Calculated properties

When Pb$_{3}$Sn$_{2}$S$_{2}$Se$_{3}$ (R3m) is calculated with HSE06, the ΔH$_{f}$ is -0.50 eV/atom.

As measured, Ni3Sb (δ, Pmmn) has a formation enthalpy of -75.3 kJ/mol. We ran MS-PBEl on Ni3Sb (I4/mmm) and found that its ΔH$_{f}$ is -0.15 eV/atom.

When Ti$_{5}$Co (Cmmm) is calculated with AM05 (remark: doubtful: it includes the strain energy of another functional's geometry), the ΔH$_{f}$ is -0.11 eV/atom.

When CsAgTe (P6$_{3}$/mmc) is calculated with SevenNet-0 (machine-learned potential), the ΔH$_{f}$ is -0.72 eV/atom.

When Ga5B3P8 (R3m) is calculated with PBEsol, the ΔH$_{f}$ is -0.18 eV/atom.

We ran r2SCAN on MgHg$_{2}$Te$_{3}$ (I$\bar{4}$m2) and found that its ΔH$_{f}$ is -0.48 eV/atom.

We ran r2SCAN+SOC on Ge3Sb4 (Fd-3m) and found that its ΔH$_{f}$ is 0.35 eV/atom.

When ordered Ge$_{0.5}$Sn$_{0.5}$S$_{0.25}$Se$_{0.75}$ (Pmm2) is calculated with PBEsol, the ΔH$_{f}$ is -0.34 eV/atom.

In experiments on MgO (fcc, Fm-3m), the formation enthalpy is -143.84 kcal/mol (298 K). When MgO (P4$_{2}$/mnm) is calculated with r2SCAN, the ΔH$_{f}$ is -2.83 eV/atom.

We ran r2SCAN on MoVC (P2$_{1}$/m) and found that its ΔH$_{f}$ is -0.38 eV/atom.

When Zr$_{2}$WV$_{3}$ (R$\bar{3}$m) is calculated with HSE06, the ΔH$_{f}$ is 0.01 eV/atom.

We ran HSE06 on MnPt$_{2}$ (Immm) (remark: not the ground state) and found that its ΔH$_{f}$ is -0.53 eV/atom.

We ran PET-OMAD-S+D3(BJ) (machine-learned potential) on ordered CuAlS$_{0.5}$Se$_{1.5}$ (C2) and found that its ΔH$_{f}$ is -0.61 eV/atom.

We ran r2SCAN on Zr$_{8}$Fe$_{3}$Ge (P422) and found that its ΔH$_{f}$ is -0.18 eV/atom.

We ran r2SCAN+rVV10 on ordered CaSi$_{0.5}$Ge$_{1.5}$O$_{5}$ (P$\bar{1}$) and found that its ΔH$_{f}$ is -2.53 eV/atom.

We ran PBEsol on B2Se2ClF (Amm2) (remark: doubtful: it includes the strain energy of another functional's geometry) and found that its ΔH$_{f}$ is -0.82 eV/atom.

We ran HSE06 on Cd4Zn2Se5Te (Cm) and found that its ΔH$_{f}$ is -0.75 eV/atom.

We ran HSE06 on ordered Mg$_{0.5}$Hg$_{0.5}$SnP$_{2}$ (I$\bar{4}$) and found that its ΔH$_{f}$ is -0.21 eV/atom.

We ran PBEsol on Ag$_{2}$CuAl (Imm2) and found that its ΔH$_{f}$ is -0.07 eV/atom.

We ran r2SCAN on K$_{3}$Cu$_{3}$As$_{2}$ (R$\bar{3}$m) and found that its ΔH$_{f}$ is -0.39 eV/atom.

We ran r2SCAN+D3(BJ) on PoSe2 (C2/m) and found that its ΔH$_{f}$ is -0.06 eV/atom.

We ran MACE-MPA-0 (machine-learned potential) on Sr2PtZnN (P4/mmm) and found that its ΔH$_{f}$ is -0.46 eV/atom.

We ran r2SCAN on ordered Hg$_{0.25}$Zn$_{0.75}$Se$_{0.25}$Te$_{0.75}$ (R3m) and found that its ΔH$_{f}$ is -0.49 eV/atom.

When TiNiCuAl (F$\bar{4}$3m) is calculated with MS-B86bl, the ΔH$_{f}$ is -0.52 eV/atom.

We ran HSE06 on Zr$_{8}$Pt$_{2}$CuNi (I4/mmm) and found that its ΔH$_{f}$ is -0.48 eV/atom.

When Pb3Zr2SnO9 (P3m1) is calculated with HSE06, the ΔH$_{f}$ is -2.16 eV/atom.

We ran HSE06 on MgScNiCu (F$\bar{4}$3m) (remark: doubtful: it includes the strain energy of another functional's geometry) and found that its ΔH$_{f}$ is -0.26 eV/atom.

We ran LDA on Zr3Au2Ga (P4/mmm) and found that its ΔH$_{f}$ is -0.60 eV/atom.

We ran HSE06 on TiNbCo4Al2 (Pmm2) (remark: doubtful: it includes the strain energy of another functional's geometry) and found that its ΔH$_{f}$ is 0.04 eV/atom.

When TaNb3Sn2 (Amm2) is calculated with PBEsol, the ΔH$_{f}$ is -0.17 eV/atom.

We ran SevenNet-0+D3(BJ) (machine-learned potential) on Cd4Hg2Se2TeS3 (C2) and found that its ΔH$_{f}$ is -0.43 eV/atom.

When KTlPdClBr$_{3}$ (Pm) is calculated with HSE06, the ΔH$_{f}$ is -1.15 eV/atom.